Simulation summary

* amorphous InGaZnO4 with a low mass density of 5.53 g cm⁻³, Ga atom (neighbours O at 1.83, 1.87, 1.88 and 2.34 Å; H at 1.69 Å; nearest metal Ga at 2.93 Å; 1.69 Å from the defect) at an O vacancy holding one H (charge +1; as H on metal; the missing O was bonded to 1 In, 1 Ga and 2 Zn; nearest metals Ga at 1.9 Å, Zn at 2.0 Å, In at 2.3 Å, Zn at 2.6 Å and Ga at 3.5 Å): HSE06 on r²SCAN geometries (remark: such values missed their lab check; a learned potential made the glass) ⁷¹Ga QCC (C_Q) 21.1 MHz, ηQ 0.50